Simulation summary

Crystal, Symmetry, Method, Result
Nb4NiBi2, "I4/mcm, no. 140", r²SCAN, "electrons per atom (filled shells, Nb 4d) 4.3; band centre from the Fermi level (filled shells, Nb 4d) -2.16 eV; electrons per atom (filled shells, Ni 3d) 8.7; band centre from the Fermi level (filled shells, Ni 3d) -2.80 eV; electrons per atom (filled shells, Bi 6s) 1.6; band centre from the Fermi level (filled shells, Bi 6s) -11.60 eV"
C16H12FNO2S, "P-1, no. 2", r2SCAN+rVV10, "electrons per atom (filled shells, N 2p) 3.5; band centre from the valence band top (filled shells, N 2p) -3.42 eV; electrons per atom (filled shells, S 3p) 1.4; band centre from the valence band top (filled shells, S 3p) -7.93 eV; electrons per atom (filled shells, F 2p) 5.2; band centre from the valence band top (filled shells, F 2p) -6.70 eV"
Ca2La2Zn3, "R-3m, no. 166", r²SCAN, "electrons per atom (filled shells, La 5d) 2.9; band centre from the Fermi level (filled shells, La 5d) -1.45 eV; electrons per atom (filled shells, La 4f) 0.2; band centre from the Fermi level (filled shells, La 4f) -0.86 eV; electrons per atom (filled shells, Zn 3d) 10; band centre from the Fermi level (filled shells, Zn 3d) -7.20 eV"
CuNiPdO4, "Imma, no. 74", r2SCAN+U, "electrons per atom (filled shells, Cu 3d) 9.2; band centre from the valence band top (filled shells, Cu 3d) -3.91 eV; electrons per atom (filled shells, Ni 3d) 8.2; band centre from the valence band top (filled shells, Ni 3d) -3.14 eV; electrons per atom (filled shells, Pd 4d) 7.9; band centre from the valence band top (filled shells, Pd 4d) -4.58 eV"
MgV2O2F6, "P1, no. 1", r2SCAN+U, "electrons per atom (filled shells, V 3d) 2.9; band centre from the valence band top (filled shells, V 3d) -3.59 eV; electrons per atom (filled shells, O 2p) 4.6; band centre from the valence band top (filled shells, O 2p) -3.82 eV; electrons per atom (filled shells, F 2p) 5.7; band centre from the valence band top (filled shells, F 2p) -4.35 eV"
CaPd2AsP, "I4/mmm, no. 139", r²SCAN, "electrons per atom (filled shells, Pd 4d) 9.3; band centre from the Fermi level (filled shells, Pd 4d) -3.41 eV; electrons per atom (filled shells, As 4s) 1.8; band centre from the Fermi level (filled shells, As 4s) -10.97 eV; electrons per atom (filled shells, As 4p) 3.6; band centre from the Fermi level (filled shells, As 4p) -3.89 eV"
Hf4ZrPd, P4/mmm, r²SCAN, "electrons per atom (filled shells, Hf 5d) 3.0; band centre from the Fermi level (filled shells, Hf 5d) -1.62 eV; electrons per atom (filled shells, Zr 4d) 3.1; band centre from the Fermi level (filled shells, Zr 4d) -1.35 eV; electrons per atom (filled shells, Pd 4d) 9.2; band centre from the Fermi level (filled shells, Pd 4d) -3.77 eV"
BiInS2, "C2/c, no. 15", r2SCAN+rVV10, "electrons per atom (filled shells, In 5p) 1.6; electrons per atom (filled shells, S 3p) 4.7; band centre from the Fermi level (filled shells, S 3p) -3.12 eV"
CsTl2Cu2F7, "I4/mmm, no. 139", r2SCAN+U, "electrons per atom (filled shells, Cu 3d) 9.1; band centre from the valence band top (filled shells, Cu 3d) -3.43 eV; electrons per atom (filled shells, F 2p) 5.7; band centre from the valence band top (filled shells, F 2p) -2.91 eV"
MnCuAu5, P4/mmm, r²SCAN, "electrons per atom (filled shells, Mn 3d) 5.4; band centre from the Fermi level (filled shells, Mn 3d) -3.74 eV; electrons per atom (filled shells, Cu 3d) 9.8; band centre from the Fermi level (filled shells, Cu 3d) -2.85 eV; electrons per atom (filled shells, Au 5d) 9.7; band centre from the Fermi level (filled shells, Au 5d) -4.75 eV"
Sr2MgPt3Si4, "P-4m2, no. 115", r²SCAN, "electrons per atom (filled shells, Pt 5d) 9.1; band centre from the Fermi level (filled shells, Pt 5d) -4.00 eV; electrons per atom (filled shells, Si 3p) 3.2; band centre from the Fermi level (filled shells, Si 3p) -3.16 eV"
Sr2In2Ge3, C2/m, r²SCAN, "electrons per atom (filled shells, In 5s) 1.1; band centre from the Fermi level (filled shells, In 5s) -5.77 eV; electrons per atom (filled shells, In 5p) 1.9; band centre from the Fermi level (filled shells, In 5p) -3.61 eV; electrons per atom (filled shells, Ge 4s) 1.5; band centre from the Fermi level (filled shells, Ge 4s) -7.89 eV"
ScZrAg4, P4/mmm, r²SCAN, "electrons per atom (filled shells, Sc 3d) 1.9; band centre from the Fermi level (filled shells, Sc 3d) -2.06 eV; electrons per atom (filled shells, Zr 4d) 3.2; band centre from the Fermi level (filled shells, Zr 4d) -2.04 eV; electrons per atom (filled shells, Ag 4d) 9.7; band centre from the Fermi level (filled shells, Ag 4d) -5.36 eV"
NbMoTe4, "Pm, no. 6", r2SCAN+rVV10, "electrons per atom (filled shells, Te 5p) 4.1; band centre from the Fermi level (filled shells, Te 5p) -2.92 eV"
Hf2VGe2, "P4/mbm, no. 127", r²SCAN, "electrons per atom (filled shells, Hf 5d) 3.2; band centre from the Fermi level (filled shells, Hf 5d) -2.63 eV; electrons per atom (filled shells, V 3d) 3.9; band centre from the Fermi level (filled shells, V 3d) -1.51 eV; electrons per atom (filled shells, Ge 4s) 1.2; band centre from the Fermi level (filled shells, Ge 4s) -9.71 eV"
Ru4RhGa5, "P4/mmm, no. 123", r²SCAN, "electrons per atom (filled shells, Ga 4p) 2.0; band centre from the Fermi level (filled shells, Ga 4p) -4.09 eV"
CaPtZnGe2, "I-4m2, no. 119", r²SCAN, "electrons per atom (filled shells, Pt 5d) 9.2; band centre from the Fermi level (filled shells, Pt 5d) -3.58 eV; electrons per atom (filled shells, Zn 3d) 10; band centre from the Fermi level (filled shells, Zn 3d) -7.73 eV; electrons per atom (filled shells, Ge 4s) 1.5; band centre from the Fermi level (filled shells, Ge 4s) -9.17 eV"
K9BiP4S16, "P2_12_12, no. 18", r2SCAN+rVV10, "electrons per atom (filled shells, S 3p) 4.8; band centre from the valence band top (filled shells, S 3p) -2.00 eV"
Ba6RhIn2, P21/c, r²SCAN, "electrons per atom (filled shells, In 5p) 3.2; band centre from the Fermi level (filled shells, In 5p) -0.71 eV"
Ni2RhBi4, "C2/m, no. 12", r²SCAN, "electrons per atom (filled shells, Ni 3d) 8.9; band centre from the Fermi level (filled shells, Ni 3d) -1.87 eV; electrons per atom (filled shells, Rh 4d) 8.5; band centre from the Fermi level (filled shells, Rh 4d) -2.53 eV; electrons per atom (filled shells, Bi 6s) 1.8; band centre from the Fermi level (filled shells, Bi 6s) -11.17 eV"
Ti3Rh, "Pm-3n, no. 223", r²SCAN, "electrons per atom (filled shells, Ti 3d) 2.9; band centre from the Fermi level (filled shells, Ti 3d) -1.31 eV; electrons per atom (filled shells, Rh 4d) 8.3; band centre from the Fermi level (filled shells, Rh 4d) -2.92 eV"
Co4Ni8Rh, "C2/m, no. 12", r²SCAN, "electrons per atom (filled shells, Co 3d) 7.7; band centre from the Fermi level (filled shells, Co 3d) -2.94 eV; electrons per atom (filled shells, Ni 3d) 8.8; band centre from the Fermi level (filled shells, Ni 3d) -2.38 eV; electrons per atom (filled shells, Rh 4d) 8.4; band centre from the Fermi level (filled shells, Rh 4d) -3.40 eV"
C17H17NO, "P2_1, no. 4", r2SCAN+rVV10, "electrons per atom (filled shells, N 2p) 3.6; band centre from the valence band top (filled shells, N 2p) -5.06 eV"
CsAg2PS4, "I222, no. 23", r2SCAN+rVV10, "electrons per atom (filled shells, Cs 5p) 6.0; band centre from the valence band top (filled shells, Cs 5p) -8.05 eV; electrons per atom (filled shells, Ag 4d) 9.8; band centre from the valence band top (filled shells, Ag 4d) -3.75 eV; electrons per atom (filled shells, P 3p) 2.8; electrons per atom (filled shells, S 3p) 4.7"
La3Te2S, "C2/m, no. 12", r2SCAN+rVV10, "electrons per atom (filled shells, La 5d) 2.2; electrons per atom (filled shells, La 4f) 0.2; band centre from the Fermi level (filled shells, La 4f) -2.21 eV; electrons per atom (filled shells, Te 5s) 1.6; band centre from the Fermi level (filled shells, Te 5s) -12.09 eV; electrons per atom (filled shells, Te 5p) 4.4"
Zr6PtSi2, "P-62m, no. 189", r²SCAN, "electrons per atom (filled shells, Zr 4d) 3.1; band centre from the Fermi level (filled shells, Zr 4d) -1.64 eV; electrons per atom (filled shells, Pt 5d) 8.7; band centre from the Fermi level (filled shells, Pt 5d) -4.41 eV; electrons per atom (filled shells, Si 3p) 3.1; band centre from the Fermi level (filled shells, Si 3p) -2.52 eV"
Y5RhPd2, Pbam, r²SCAN, "electrons per atom (filled shells, Y 4d) 1.9; band centre from the Fermi level (filled shells, Y 4d) -2.05 eV; electrons per atom (filled shells, Rh 4d) 8.4; band centre from the Fermi level (filled shells, Rh 4d) -3.09 eV; electrons per atom (filled shells, Pd 4d) 9.3; band centre from the Fermi level (filled shells, Pd 4d) -3.47 eV"
Ca2Rh2Zn3Ga, "Cm, no. 8", r²SCAN, "electrons per atom (filled shells, Rh 4d) 8.8; band centre from the Fermi level (filled shells, Rh 4d) -2.26 eV; electrons per atom (filled shells, Zn 3d) 10; band centre from the Fermi level (filled shells, Zn 3d) -7.27 eV; electrons per atom (filled shells, Ga 4s) 1.5; band centre from the Fermi level (filled shells, Ga 4s) -6.56 eV"
C14H14B2CuN2O8S4, "P-1, no. 2", r2SCAN+rVV10, "electrons per atom (filled shells, N 2p) 2.9; band centre from the valence band top (filled shells, N 2p) -7.58 eV; electrons per atom (filled shells, H 1s) 0.5; band centre from the valence band top (filled shells, H 1s) -7.79 eV; electrons per atom (filled shells, Cu 3d) 9.5; band centre from the valence band top (filled shells, Cu 3d) -2.95 eV"
Mg2CrTa2O8, "P-1, no. 2", r2SCAN+U, "electrons per atom (filled shells, Cr 3d) 4.3; band centre from the valence band top (filled shells, Cr 3d) -1.84 eV; electrons per atom (filled shells, Ta 5d) 2.4; band centre from the valence band top (filled shells, Ta 5d) -6.44 eV; electrons per atom (filled shells, O 2p) 5.1; band centre from the valence band top (filled shells, O 2p) -5.15 eV"
Sr2MgTe3, "Pnma, no. 62", r2SCAN+rVV10, "electrons per atom (filled shells, Te 5s) 1.9; band centre from the valence band top (filled shells, Te 5s) -10.09 eV; electrons per atom (filled shells, Te 5p) 5.4; band centre from the valence band top (filled shells, Te 5p) -1.62 eV"
kukharenkoite-(La) (Ba2La(CO3)3F), -, r²SCAN, "electrons per atom (filled shells, Ba 5p) 6.0; band centre from the valence band top (filled shells, Ba 5p) -10.71 eV; electrons per atom (filled shells, La 5d) 1.1; band centre from the valence band top (filled shells, La 5d) -3.98 eV; electrons per atom (filled shells, La 4f) 0.2; band centre from the valence band top (filled shells, La 4f) -2.58 eV"